Task: estimate the optPBE-vdW result for Zr substituting for Hf (site 1 of 2) in Hf3FePt12 (space group P4/mmm) (1 in 6) (remark: doubtful: it includes the strain energy of another functional's geometry).
Answer: substitution energy 0.2 eV